Calculated properties

compound; space group; system; theory; remark; result
BS (boron monosulfide); Fmm2, No. 42; at the lattice parameters of BSe; rev-vdW-DF2; -; "shear modulus (Hill average) 27.02 GPa; Young's modulus (Hill average) 56.65 GPa; Poisson's ratio (Hill average) 0.048"
GaTi4S8; F-43m, No. 216; -; PET-OMat-S (machine-learned potential); -; "shear modulus (Hill average) 29.12 GPa; Young's modulus (Hill average) 75.17 GPa; elastic constant C11 94.45 GPa; elastic constant C12 42.57 GPa; elastic constant C44 31.45 GPa; Poisson's ratio (Hill average) 0.291"
NiCo2Fe4Mn; I4/mmm, No. 139; -; MACE-MPA-0 (machine-learned potential); -; "shear modulus (Hill average) 69.43 GPa; Young's modulus (Hill average) 183.0 GPa; elastic constant C11 200.4 GPa; elastic constant C12 155.0 GPa; elastic constant C13 150.6 GPa; elastic constant C33 197.4 GPa"
FeCr2; Cmcm, No. 63; -; MEAM (force field); -; "shear modulus (Hill average) 95.23 GPa; Young's modulus (Hill average) 245.2 GPa; energy relative to the Fmmm structure 15.54 meV/atom; Poisson's ratio (Hill average) 0.287; longitudinal speed of sound in a polycrystal 6.545 km/s; transverse speed of sound in a polycrystal 3.575 km/s"
AlMoNb2; P42/mmc, No. 131; -; PET-MAD-S 1.6 (machine-learned potential); -; "shear modulus (Hill average) 66.01 GPa; Young's modulus (Hill average) 174.4 GPa; highest zone-centre vibration of the computed cell 332.9 cm⁻¹; energy relative to the Fm-3m order 4.849 meV/atom; Poisson's ratio (Hill average) 0.321; longitudinal speed of sound in a polycrystal 5.724 km/s"
VCoSr2O6; Fm-3m, No. 225; -; PET-MAD-S 1.6 (machine-learned potential); -; "shear modulus (Hill average) 114.0 GPa; Young's modulus (Hill average) 283.8 GPa; elastic constant C11 304.7 GPa; elastic constant C12 125.0 GPa; elastic constant C44 133.8 GPa; Poisson's ratio (Hill average) 0.244"
Ta5Ti2; R-3m, No. 166; -; MACE-MPA-0 (machine-learned potential); -; "shear modulus (Hill average) 25.48 GPa; Young's modulus (Hill average) 72.48 GPa; elastic constant C11 195.8 GPa; elastic constant C12 137.9 GPa; elastic constant C13 129.5 GPa; elastic constant C33 212.9 GPa"
Ir9TaV2; P4/mmm, No. 123; -; SevenNet-0 (machine-learned potential); -; "shear modulus (Hill average) 75.20 GPa; Young's modulus (Hill average) 208.4 GPa; elastic constant C11 380.0 GPa; elastic constant C12 268.8 GPa; elastic constant C13 262.8 GPa; elastic constant C33 377.7 GPa"
Al5Ag4Ni; P3m1, No. 156; -; PET-OMat-S (machine-learned potential); -; "shear modulus (Hill average) 10.15 GPa; Young's modulus (Hill average) 29.38 GPa; elastic constant C11 120.8 GPa; elastic constant C12 73.92 GPa; elastic constant C13 72.40 GPa; elastic constant C33 164.7 GPa"
TlSrO6Cl; P312, No. 149; -; DFT-PBEsol; -; "shear modulus (Hill average) 31.77 GPa; Young's modulus (Hill average) 84.91 GPa; elastic constant C11 176.6 GPa; elastic constant C12 116.3 GPa; elastic constant C13 43.38 GPa; elastic constant C33 95.64 GPa"
In4HgPd; Imma, No. 74; -; PET-MAD-S 1.6 (machine-learned potential); -; "shear modulus (Hill average) 18.18 GPa; Young's modulus (Hill average) 49.52 GPa; highest zone-centre vibration of the computed cell 168.2 cm⁻¹; energy relative to the P4/mmm order 2.808 meV/atom; Poisson's ratio (Hill average) 0.362; longitudinal speed of sound in a polycrystal 3.083 km/s"
HgCd4Se2Te3; R3m, No. 160; -; PET-OMAD-S (machine-learned potential); -; "shear modulus (Hill average) 13.56 GPa; Young's modulus (Hill average) 36.89 GPa; elastic constant C11 66.91 GPa; elastic constant C12 34.73 GPa; elastic constant C13 30.20 GPa; elastic constant C33 71.34 GPa"
HgPb3S4; P4/mmm, No. 123; -; PET-MAD-S 1.6 (machine-learned potential); -; "shear modulus (Hill average) 25.30 GPa; Young's modulus (Hill average) 66.29 GPa; elastic constant C11 87.19 GPa; elastic constant C12 49.47 GPa; elastic constant C13 34.84 GPa; elastic constant C33 110.8 GPa"
PbHgDy; F-43m, No. 216; -; MACE-MPA-0 (machine-learned potential); -; "shear modulus (Hill average) 6.88 GPa; Young's modulus (Hill average) 19.60 GPa; elastic constant C11 50.27 GPa; elastic constant C12 39.86 GPa; elastic constant C44 8.29 GPa; Poisson's ratio (Hill average) 0.425"
Sc4SiGeSe2; P2/m; -; MACE-MPA-0 (machine-learned potential); -; "shear modulus (Hill average) 47.60 GPa; Young's modulus (Hill average) 115.8 GPa; Poisson's ratio (Hill average) 0.216; longitudinal speed of sound in a polycrystal 5.466 km/s; transverse speed of sound in a polycrystal 3.288 km/s; elastic Debye temperature 394.5 K"
TaLiO2; P63/mmc, No. 194; -; vdW-DF-C09; -; "shear modulus (Hill average) 128.6 GPa; Young's modulus (Hill average) 311.1 GPa; elastic constant C11 481.3 GPa; elastic constant C12 115.5 GPa; elastic constant C13 55.59 GPa"
Co2Ru4NbAl; Pmm2, No. 25; -; SevenNet-0 (machine-learned potential); doubtful: it relaxed to a cell whose proportions differ from the given one's by over 8%; "shear modulus (Hill average) 29.78 GPa; Young's modulus (Hill average) 85.38 GPa; Poisson's ratio (Hill average) 0.434; longitudinal speed of sound in a polycrystal 5.103 km/s; transverse speed of sound in a polycrystal 1.746 km/s; elastic Debye temperature 247.4 K"
CaAg2Br4; C2/m, No. 12; -; DFT-PBEsol; -; "shear modulus (Hill average) 6.43 GPa; Young's modulus (Hill average) 17.59 GPa; Poisson's ratio (Hill average) 0.367; longitudinal speed of sound in a polycrystal 2.543 km/s; transverse speed of sound in a polycrystal 1.166 km/s"
RuGdNaH6; F-43m, No. 216; -; SevenNet-0 (machine-learned potential); -; "shear modulus (Hill average) 28.52 GPa; Young's modulus (Hill average) 75.06 GPa; elastic constant C11 100.2 GPa; elastic constant C12 51.90 GPa; elastic constant C44 31.86 GPa; Poisson's ratio (Hill average) 0.316"
Hg2MgSTe2; P3m1, No. 156; -; SG4; -; "shear modulus (Hill average) 13.57 GPa; Young's modulus (Hill average) 36.80 GPa; elastic constant C11 66.88 GPa; elastic constant C12 34.41 GPa; elastic constant C13 28.45 GPa; elastic constant C33 67.21 GPa"
InGeBi; Cm, No. 8; at the lattice parameters of InGeSb; PET-OMat-S (machine-learned potential); -; "shear modulus (Hill average) 13.60 GPa; Young's modulus (Hill average) 37.61 GPa; Poisson's ratio (Hill average) 0.383; longitudinal speed of sound in a polycrystal 2.905 km/s; transverse speed of sound in a polycrystal 1.264 km/s; elastic Debye temperature 143.9 K"
SnCo2Sc; Pm-3m, No. 221; -; DFT (LDA); doubtful; "shear modulus (Hill average) 63.76 GPa; Young's modulus (Hill average) 166.1 GPa; highest zone-centre vibration of the computed cell 306.4 cm⁻¹; magnetocrystalline anisotropy (positive for an easy axis) 0.000 meV/atom; magnetocrystalline anisotropy per volume (positive for an easy axis) 0.000 MJ/m³; orbital moment of the most magnetic element 0.023 μB"
Lu3As2Se; P-3m1, No. 164; -; SevenNet-l3i5 (machine-learned potential); -; "shear modulus (Hill average) 40.84 GPa; Young's modulus (Hill average) 104.1 GPa; elastic constant C11 131.2 GPa; elastic constant C12 47.66 GPa; elastic constant C13 56.40 GPa; elastic constant C33 110.7 GPa"
Ru3PbBa2O9; R-3m, No. 166; -; SevenNet-l3i5 (machine-learned potential); -; "shear modulus (Hill average) 23.58 GPa; Young's modulus (Hill average) 66.06 GPa; elastic constant C11 163.7 GPa; elastic constant C12 92.88 GPa; elastic constant C13 74.47 GPa; elastic constant C33 187.2 GPa"